| Compound | Space group | System | Functional | Remark | Result |
|---|---|---|---|---|---|
| Ta2V2CN3 | P3m1 | - | r2SCAN | - | atomic volume 12.0 Å3/atom |
| zincblende BeS | F-43m | Sb incorporated on the Be sublattice (SbBe), 1 in 16 | WC | - | total spin moment m_s of the cell 0.998 Bohr magnetons; maximum site-projected spin moment 0.208 Bohr magnetons |
| CuPt-ordered Ga2PAs | R3m | neutral Ga-on-As antisite, 28-atom cell, from the pure elements | PET-OMat-S (machine-learned potential) | - | E_form 2.04 eV |
| GeO2(001) surface | Pnma | 12.2 Å film | HSE06 | - | CBM depth below vacuum 6.10 eV |
| Ti3Ru | Cmcm | Ni incorporated on the Ru sublattice (NiRu), 1 in 8 | optB86b-vdW | doubtful: it includes the strain energy of another functional's geometry | ΔE_sub 0.75 eV |
| Zr3NbN4 | R-3m | Mo incorporated on the Nb sublattice (MoNb), 1 in 4 | SG4 | - | ΔE_sub 1.72 eV |
| famatinite-type Cu3SbSe4 | - | Ti incorporated on the Sb sublattice (TiSb), 1 in 4 | PET-OMAD-S (machine-learned potential) | - | ΔE_sub -2.20 eV |
| YRhAu2(100) surface | I-4m2 | 8.3 Å film | r2SCAN | - | specific surface energy 1.39 J/m2 |